DFT results

crystal; space group; system; functional; remark; result
Ge3 Nb3 Sc2; Amm2; Sb at the Ge position (site 2 of 4), on 1 of 12 sublattice sites; MACE-MPA-0 (machine-learned potential); -; substitution energy 0.62 eV
Mo1 V3(010) surface; Immm; film thickness 12.8 Å; PBEsol; -; work function 4.82 eV
Hf2S3Te; -; sheet; HSE06; -; ionization energy 5.43 eV
Cr3Si (trichromium silicide); Pm-3n; Fe at the Si position, 25% Fe doping; HSE06; -; "density of states within about 0.4 eV of the Fermi level 0.441 states/eV per atom; spin polarisation near the Fermi level 6.43 %; net spin moment of the cell 5.085 μB; largest spin moment on one atom 3.147 μB"
At (astatine); Cmce; -; HSE06+D3; -; volume 47.9 Å³/atom
Ca1 Ga2 In2 Ti2; Imm2; -; r2SCAN; -; formation energy -0.38 eV/atom
wurtzite-derived beryllium silicon nitride(100) surface; -; film thickness 12.4 Å; HSE06; -; surface energy 2.61 J/m2
ordered Ga0.5Al0.5As0.25Sb0.75; Cm; neutral antisite As on the Sb sublattice (site 5 of 6), pure-element reservoirs, 48-atom supercell; PBEsol; doubtful: it relaxed to a cell whose proportions differ from the given one's by over 8%; formation energy -0.34 eV